Calculated properties

DD-PBE0 on HSE06 geometries predicts that As on O's site in monoclinic ZrO2 (P21/c) (charge +2, spin 1/2, on the O site with 3 Zr at a mean 2.09 Å, about C1 symmetry, nucleus: O with 3 Zr at 2.04 to 2.15 Å, 2.67 Å from the atom with the most spin) (remark: this charge is never the stable one) has an isotropic ¹⁷O hyperfine coupling a of -14.7 MHz, an axial ¹⁷O hyperfine coupling b (A∥ = a + 2b) of -6.32 MHz, a quadrupole coupling eQVzz/h of ¹⁷O of -0.80 MHz and a net spin on the atom (in its Voronoi cell) of 0.042 electrons.